Calculated properties

According to DFT (PBEsol), Sc4BiTe2S (space group Pmmm) (remark: doubtful: the cell and its end members may not have kept one structure) has an enthalpy of mixing ΔH_mix from the Pmmm end members Sc4BiS3 and Sc4BiTe3 of 26.01 meV per atom.